{"compound": "CdSn3Se4", "space_group": "P4/mmm", "method": "r²SCAN", "unit-cell parameter a [Å]": 4.214, "length of lattice vector c [Å]": 11.82}
{"compound": "(11-20) rhombohedral Ga3Al2P3Sb2 surface", "space_group": "R3m", "system": "6.1 Å film", "method": "HSE06", "electron affinity (EA) [eV]": 4.7}
{"compound": "hexagonal Ga2S3", "space_group": "P61", "system": "Li substituting for Ga (site 1 of 2), 1 in 12", "method": "PBEsol+D3(BJ)", "remark": "doubtful: it includes the strain energy of another functional's geometry", "substitution energy [eV]": 0.2}
{"compound": "In4P2AsSb", "space_group": "P3m1", "system": "(11-20) surface, 4.3 Å film", "method": "HSE06", "ionization energy [eV]": 5.8}
{"compound": "AcFBrI", "system": "Cl on the F site in a sheet, 1 in 9", "method": "GGA-PBEsol", "substitution energy [eV]": 3.1}
{"compound": "MgCdZnSe3", "space_group": "P3m1", "system": "(11-20) surface, 6.2 Å film", "method": "HSE06", "electron affinity (EA) [eV]": 3.5}
{"compound": "La2AuAl7", "space_group": "P4mm", "system": "Pb substituting for Al (site 2 of 5), 1 in 28", "method": "optB88-vdW", "remark": "doubtful: it includes the strain energy of another functional's geometry", "substitution energy [eV]": 1.1}
{"compound": "tetragonal Mn2CuGe", "space_group": "P4/mmm", "system": "neutral H at an interstitial site, 32-atom cell", "method": "GGA-PBEsol", "near-Fermi-level density of states (DOS, window half-width ≈ 0.4 eV) [states/eV per atom]": 0.590, "spin polarization near the Fermi level [%]": -8.71, "net magnetic moment of the simulation cell (spin only) [μ_B]": 39.16, "maximum site-projected spin moment [μ_B]": 2.487}
{"compound": "(010) monoclinic W4Mo2C3 surface", "space_group": "Cm", "system": "18.0 Å film", "method": "MACE-MPA-0 (machine-learned potential)", "surface energy [J/m2]": 3.3}
{"compound": "(101) rutile SnO2 surface", "system": "8.0 Å film", "measured": "SnO2 (P42/mnm): ionisation energy = 7.9 eV (valence band maximum relative to vacuum)", "method": "PBEsol+D3(BJ)", "ionization energy [eV]": 7.0}
{"compound": "(11-20) rhombohedral SrIrCuZn surface", "space_group": "R3m", "system": "10.7 Å film", "method": "GGA-PBEsol", "near-Fermi-level density of states (DOS, window half-width ≈ 0.2 eV) [states/eV per atom]": 0.435}
{"compound": "LaYZnAl", "space_group": "F-43m", "method": "sX-LDA", "near-Fermi-level density of states (DOS, window half-width ≈ 0.4 eV) [states/eV per atom]": 0.670}
{"compound": "(11-20) rhombohedral Ba2AgSi surface", "space_group": "R3m", "system": "9.1 Å film", "method": "r²SCAN", "average nearest-neighbour interatomic distance [Å]": 2.908, "slab thickness d between the centres of the outermost atoms [Å]": 6.960, "shortest interatomic distance [Å]": 2.526}
{"compound": "Sc2ZrCo3", "space_group": "P4/mmm", "method": "HSEsol", "magnetization M [μ_B/atom]": 0.2}
{"compound": "SrWO4", "system": "thin (010)-oriented layer, about 12 Å thick (on the ordered crystal's own axes), with S for the outermost O", "method": "r²SCAN", "ionization energy [eV]": 6.7}
{"compound": "cubic LiHfPtAl", "space_group": "F-43m", "system": "Cd on the Al site, 1 in 8", "method": "r²SCAN", "remark": "doubtful", "net magnetic moment of the simulation cell (spin only) [μ_B]": 0.988}
{"compound": "hexagonal Mg14CuAl", "space_group": "P-6m2", "system": "neutral Mg vacancy (next to 12 Mg), 48-atom cell", "method": "MS0", "near-Fermi-level density of states (DOS, window half-width ≈ 0.4 eV) [states/eV per atom]": 0.328}
{"compound": "(110) Heusler HfNi2Al surface", "system": "4.3 Å film", "method": "HSE06", "WF [eV]": 4.0}
{"compound": "hexagonal Au7Al3", "space_group": "P63mc", "system": "neutral Al on the Au site (12-fold site), 40-atom cell", "method": "LDA", "near-Fermi-level density of states (DOS, window half-width ≈ 0.4 eV) [states/eV per atom]": 0.285}
{"compound": "tetragonal V8Mo3WNi4", "space_group": "I4/mmm", "method": "HSE12", "remark": "doubtful: the cell isn't fully relaxed", "near-Fermi-level density of states (DOS, window half-width ≈ 0.4 eV) [states/eV per atom]": 0.787, "ΔH_mix relative to V2MoNi (P4/mmm) and V2WNi (P4/mmm) [meV per atom]": 10.04}
{"compound": "trigonal Hf5TiC3N3", "space_group": "P3m1", "system": "neutral N vacancy (site 3 of 3), 36-atom cell, from the pure elements", "method": "GGA-PBEsol", "ΔEf [eV]": 3.3}
{"compound": "monoclinic K2AuAgO4", "space_group": "Pm", "system": "Hg on the Ag site, 1 in 4", "method": "GGA-PBEsol", "remark": "doubtful: two programs disagree under PBEsol", "substitution energy [eV]": 0.2}
{"compound": "tetragonal Ba3Mg4La", "space_group": "P4/mmm", "system": "Zr on the La site, 1 in 4", "method": "r²SCAN", "near-Fermi-level density of states (DOS, window half-width ≈ 0.4 eV) [states/eV per atom]": 0.938}
{"compound": "(101) tetragonal CuAl5 surface", "space_group": "P4/mmm", "system": "13.6 Å film", "method": "HSE06", "WF [eV]": 4.0}
{"compound": "Mg2Y3In", "space_group": "P4/mmm", "method": "v2-sregTM", "near-Fermi-level density of states (DOS, window half-width ≈ 0.2 eV) [states/eV per atom]": 0.960}
{"compound": "CsOsNO3", "space_group": "Pnma", "system": "(010) surface, 7.3 Å film", "method": "HSE06", "calculated energy gap [eV]": 4.6}
{"compound": "(010) monoclinic Ga3Al2NP4 surface", "space_group": "Cm", "system": "3.7 Å film", "method": "HSE06", "surface energy [J/m2]": 0.6}
{"compound": "TaMoCo4Pt2", "space_group": "Amm2", "system": "neutral Pt-on-Ta antisite, 32-atom cell", "method": "PBEsol+DMFT", "highest long-lived on-site d-electron moment in the paramagnetic (PM) phase [μ_B]": 0.600, "maximum short-time (τ = 0) d-shell moment [μ_B]": 1.795}
{"compound": "monoclinic Sr3Ca5LuAs6", "space_group": "C2/m", "system": "far pair", "method": "HSE06", "calculated width of the largest electronic gap close to EF [eV]": 2.166}
{"compound": "ZrS", "space_group": "P4/nmm", "system": "Lu substituting for Zr, 1 in 16", "method": "MACE-MPA-0 (machine-learned potential)", "substitution energy [eV]": -0.7}
{"compound": "orthorhombic HgSe", "space_group": "Pnma", "system": "nanosheet, 1 layer", "measured": "bulk HgSe (F-43m): band gap = 0.0 eV (zero-gap material)", "method": "HSE06+D3", "calculated energy gap [eV]": 1.8}
{"compound": "Ni5Cu", "space_group": "P4/mmm", "method": "r2SCAN+rVV10", "magnetization M [μ_B/atom]": 0.6}